DFT results

An O atom (bonded to 2 In, 1 Ga and 1 Zn at 1.80 to 2.28 Å) in amorphous In-Ga-Zn-O (In:Ga:Zn = 3:1:2) (quenched structure 6, no defects) was studied in LAK on r2SCAN geometries (remark: such values missed their lab check; a learned potential made the glass), where its ¹⁷O C_Q equals -1.86 MHz. the gas-phase protolysis Ga(CH3)3 + H2O2 → Ga(CH3)2(OOH) + CH4 was studied in ωB97X-D3(BJ), where its Δ‡S at 298 K and 1 bar (singlet PES, referenced to separated reactants) equals -157.2 J/(mol K) and its ΔZPE‡ (singlet, relative to separated reactants) equals -3.3 kJ mol⁻¹. The reaction B-O + HF → B-F + H-O of one molecule with one B-O bond in borosilicate glass with a 4:15 molar ratio of boron to silicon (model composition Si30B8O72) (one site chosen for a low-lying TS, bond length 1.37 Å, attacked B neighbors: 3 O, leaving O neighbors: 1 B + 1 Si, B–O–Si angle: 125°) was studied in r2SCAN on r2SCAN+rVV10 geometries (remark: barely checked against measurements; the glass is a bond-switching model; probably about 0.2 eV too low, to judge by coupled cluster on molecules; the attacked bond doesn't fully break), where its TS energy (relative to the isolated molecule and bare glass) equals 0.53 eV and its activation barrier ΔE‡ referenced to the molecule's most stable precursor state at the bond equals 0.88 eV. An O atom (bonded to 3 Ga; 3.38 Å from the defect) at interstitial H (charge +1; as a hydroxyl; nearest metals Ga at 2.4 Å, Zn at 2.6 Å, Ga at 2.6 Å, In at 2.7 Å and In at 2.7 Å) in a-InGaZnO4 model prepared by cooling at 270 K/ps was studied in LAK on r2SCAN geometries (remark: such values missed their lab check; a learned potential made the glass), where its ¹⁷O C_Q equals 3.71 MHz. Within LDA, perovskite CaTiO3 with 3 La for Ca and 3 Al for Ti in 8 formula units (one quasi-random cell, stress-free, space group P1, pseudocubic axes a ≤ b ≤ c) (remark: the same calculation in r2SCAN+rVV10 missed its lab check; the perovskite cell's tilts and polarity may come from its cation order; the cell is polar, so this may be a frozen ferroelectric's response) is found to have a soft-mode frequency ωs in the a direction of 127 1/cm, an ω_soft (E ∥ b) of 165 1/cm, a c-axis soft-mode frequency of 149 1/cm, a fraction of the a-axis ionic permittivity due to the soft mode of 0.16, a relative contribution of the soft mode to the lattice dielectric constant along b of 0.19 and a proportion of the ionic dielectric response along c arising from the soft phonon of 0.10. Pt-site Mg at the (111) ISF in Pt [Fm-3m] was studied in r2SCAN (remark: this method missed its lab check), where its change in fault energy per 1% of sites, estimated for a dilute random solid solution equals -6.1 mJ/m². Within r2SCAN+rVV10, the reaction MoCl5 → MoCl4* + Cl* (dissociative adsorption) on bare Al(111) (1.10 nm² cell) (remark: not checked against measurements) is found to have an adsorption energy prior to reaction, negative for binding of -3.82 eV, a reaction energy relative to the separated reactants of -4.10 eV and a reaction energy relative to the separated reactants, product at the best site found of -4.26 eV. A Ga atom (neighbours O at 1.82, 1.84 and 1.87 Å; nearest metal Zn at 3.10 Å; 1.91 Å from the defect) with the most spin in its sphere at an O vacancy (charge +1; the missing O was bonded to 2 In and 2 Ga; nearest metals Ga at 1.9 Å, In at 2.3 Å, Ga at 2.5 Å, In at 2.8 Å and In at 3.6 Å) in amorphous In-Ga-Zn-O (In:Ga:Zn = 2:3:1) was studied in HSE06 on r2SCAN geometries (remark: a learned potential made the glass; it may ionize in a larger cell; this form is never the stable one in HSE06), where its site-projected s spin magnetisation (PAW sphere) equals 0.093 electrons, its spin-up minus spin-down p occupancy of the atom's PAW sphere equals 0.102 electrons and its d component of the site-projected spin magnetisation (PAW sphere) equals 0.007 electrons.